We ran PBEsol on In3SbAs2 [Cmc21] and found that its bulk modulus is 51 GPa.

We ran MACE-MPA-0 (machine-learned potential) on CoPdNi2 [C2/m, monoclinic] and found that its bulk modulus is 192 GPa.

When Ga3Al2As4Sb [R3m, rhombohedral] is calculated with PET-MAD-S 1.6 (machine-learned potential), the bulk modulus is 61 GPa.

When Sr3CaMg8 [P3m1, trigonal] is calculated with MACE-MPA-0 (machine-learned potential), the bulk modulus is 26 GPa.

We ran PET-OMat-S (machine-learned potential) on La4AlFe3O12 [Im-3m, cubic] and found that its bulk modulus is 79 GPa.

When Mg3ZnCd2Te6 [P31m] is calculated with PBEsol, the bulk modulus is 40 GPa.

We ran PBEsol on PbSnSSe [R3m] and found that its bulk modulus is 55 GPa.

In experiments on Se (P3121), the bulk modulus is 8.3 GPa (298 K). When Se [C2, monoclinic] is calculated with LDA (remark: doubtful: it relaxed to a cell whose proportions differ from the given one's by over 8%), the bulk modulus is 39 GPa.